Calculated properties

Formula  Space group  Method  Atomic volume [A^3/atom]
MoCu₂O₆  P1̄  r2SCAN meta-GGA  14